| formula | functional | remark | result |
|---|---|---|---|
| amorphous Si45N21C18H16 (mass density 2.093 g cm⁻³) | r2SCAN+rVV10 | a learned potential made the glass | harmonic specific heat at 100 K 0.202 J/g·K; harmonic specific heat at 150 K 0.370 J/g·K; harmonic specific heat at 200 K 0.526 J/g·K; harmonic specific heat at 250 K 0.663 J/g·K; harmonic specific heat at 300 K 0.778 J/g·K; harmonic specific heat at 400 K 0.946 J/g·K |
| amorphous 65SiO2–5B2O3–17.6K2O–7.5CaO–4.9MgO (mol%) | r2SCAN+rVV10 | a learned potential made the glass | harmonic specific heat at 500 K 0.929 J/g·K; harmonic specific heat at 600 K 0.979 J/g·K |
| amorphous Sn49In31Al20 oxide | r2SCAN+rVV10 | a learned potential made the glass | harmonic specific heat at 100 K 0.163 J/g·K; harmonic specific heat at 150 K 0.246 J/g·K; harmonic specific heat at 200 K 0.312 J/g·K; harmonic specific heat at 250 K 0.363 J/g·K; harmonic specific heat at 300 K 0.400 J/g·K; harmonic specific heat at 400 K 0.449 J/g·K |
| amorphous 85.7SnO2-9.7Al2O3-4.6In2O3 (mol%) | r2SCAN+rVV10 | a learned potential made the glass | harmonic specific heat at 500 K 0.476 J/g·K; harmonic specific heat at 600 K 0.494 J/g·K |
| amorphous Ge25Ga22Te53 | r2SCAN+rVV10 | a learned potential made the glass | harmonic specific heat at 100 K 0.188 J/g·K; harmonic specific heat at 150 K 0.216 J/g·K; harmonic specific heat at 200 K 0.228 J/g·K; harmonic specific heat at 250 K 0.234 J/g·K; harmonic specific heat at 300 K 0.238 J/g·K; harmonic specific heat at 400 K 0.242 J/g·K |
| amorphous In19Si17Se64 | r2SCAN+rVV10 | a learned potential made the glass | harmonic specific heat at 100 K 0.209 J/g·K; harmonic specific heat at 150 K 0.252 J/g·K; harmonic specific heat at 200 K 0.276 J/g·K; harmonic specific heat at 250 K 0.290 J/g·K; harmonic specific heat at 300 K 0.299 J/g·K; harmonic specific heat at 400 K 0.309 J/g·K |
| amorphous 78ZnO-18.9Al2O3-3In2O3 (mol%) | r2SCAN+rVV10 | a learned potential made the glass | harmonic specific heat at 100 K 0.237 J/g·K; harmonic specific heat at 150 K 0.345 J/g·K; harmonic specific heat at 200 K 0.431 J/g·K; harmonic specific heat at 250 K 0.496 J/g·K; harmonic specific heat at 300 K 0.545 J/g·K; harmonic specific heat at 400 K 0.608 J/g·K |
| amorphous W61Ni39 | r2SCAN meta-GGA | a learned potential made the glass; some cells are partly ordered | harmonic specific heat at 500 K 0.181 J/g·K; harmonic specific heat at 600 K 0.182 J/g·K |
| amorphous Sb8Ge5S50Te37 | r2SCAN+rVV10 | a learned potential made the glass | harmonic specific heat at 100 K 0.216 J/g·K; harmonic specific heat at 150 K 0.258 J/g·K; harmonic specific heat at 200 K 0.281 J/g·K; harmonic specific heat at 250 K 0.295 J/g·K; harmonic specific heat at 300 K 0.303 J/g·K; harmonic specific heat at 400 K 0.312 J/g·K |
| amorphous Ge49Sb7Se22Te22 | r2SCAN+rVV10 | a learned potential made the glass | harmonic specific heat at 500 K 0.274 J/g·K; harmonic specific heat at 600 K 0.276 J/g·K |
| amorphous Zr0.9Al0.1O1.3N0.433 | r2SCAN+rVV10 | a learned potential made the glass | harmonic specific heat at 500 K 0.543 J/g·K; harmonic specific heat at 600 K 0.562 J/g·K |
| amorphous C69B16Si15 at 2.917 g/cm³ | r2SCAN+rVV10 | a learned potential made the glass | harmonic specific heat at 100 K 0.123 J/g·K; harmonic specific heat at 150 K 0.277 J/g·K; harmonic specific heat at 200 K 0.448 J/g·K; harmonic specific heat at 250 K 0.615 J/g·K; harmonic specific heat at 300 K 0.769 J/g·K; harmonic specific heat at 400 K 1.02 J/g·K |
| amorphous 50TiO2-36.4HfO2-13.6Y2O3 (mol%) | r2SCAN+rVV10 | a learned potential made the glass | harmonic specific heat at 500 K 0.492 J/g·K; harmonic specific heat at 600 K 0.509 J/g·K |
| amorphous Ge30Sb21Se26S23 | r2SCAN+rVV10 | a learned potential made the glass | harmonic specific heat at 500 K 0.324 J/g·K; harmonic specific heat at 600 K 0.326 J/g·K |
| amorphous C57Si22H21 at 2.175 g/cm³ | r2SCAN+rVV10 | a learned potential made the glass | harmonic specific heat at 500 K 1.23 J/g·K; harmonic specific heat at 600 K 1.35 J/g·K |
| amorphous 61.5SiO2-34.4MgO-4.2Al2O3 (mol%) | r2SCAN+rVV10 | a learned potential made the glass | harmonic specific heat at 100 K 0.272 J/g·K; harmonic specific heat at 150 K 0.440 J/g·K; harmonic specific heat at 200 K 0.580 J/g·K; harmonic specific heat at 250 K 0.693 J/g·K; harmonic specific heat at 300 K 0.785 J/g·K; harmonic specific heat at 400 K 0.919 J/g·K |
| amorphous 52.7Al2O3-26BaO-21.4HfO2 (mol%) | r2SCAN+rVV10 | a learned potential made the glass | harmonic specific heat at 100 K 0.183 J/g·K; harmonic specific heat at 150 K 0.278 J/g·K; harmonic specific heat at 200 K 0.358 J/g·K; harmonic specific heat at 250 K 0.423 J/g·K; harmonic specific heat at 300 K 0.474 J/g·K; harmonic specific heat at 400 K 0.544 J/g·K |
| amorphous 85ZrO2-15HfO2 (mol%) | r2SCAN+rVV10 | a learned potential made the glass | harmonic specific heat at 500 K 0.491 J/g·K; harmonic specific heat at 600 K 0.507 J/g·K |
| amorphous 48SnO2-37ZnO-15GeO2 (mol%) | r2SCAN+rVV10 | a learned potential made the glass | harmonic specific heat at 500 K 0.496 J/g·K; harmonic specific heat at 600 K 0.512 J/g·K |
| amorphous Zr62N38 | r2SCAN meta-GGA | a learned potential made the glass; some cells are partly ordered | harmonic specific heat at 100 K 0.173 J/g·K; harmonic specific heat at 150 K 0.244 J/g·K; harmonic specific heat at 200 K 0.290 J/g·K; harmonic specific heat at 250 K 0.320 J/g·K; harmonic specific heat at 300 K 0.341 J/g·K; harmonic specific heat at 400 K 0.365 J/g·K |
| amorphous Ge41Se59 | r2SCAN+rVV10 | a learned potential made the glass | harmonic specific heat at 500 K 0.320 J/g·K; harmonic specific heat at 600 K 0.322 J/g·K |
| amorphous Fe62B31C7 | r2SCAN meta-GGA | a learned potential made the glass | harmonic specific heat at 100 K 0.224 J/g·K; harmonic specific heat at 150 K 0.340 J/g·K; harmonic specific heat at 200 K 0.420 J/g·K; harmonic specific heat at 250 K 0.475 J/g·K; harmonic specific heat at 300 K 0.514 J/g·K; harmonic specific heat at 400 K 0.562 J/g·K |
| amorphous 37.3ZnO-18Ga2O3-15.3In2O3-29.3SnO2 (mol%) | r2SCAN+rVV10 | a learned potential made the glass | harmonic specific heat at 500 K 0.490 J/g·K; harmonic specific heat at 600 K 0.505 J/g·K |
| amorphous In9Se91 | r2SCAN+rVV10 | a learned potential made the glass | harmonic specific heat at 500 K 0.299 J/g·K; harmonic specific heat at 600 K 0.300 J/g·K |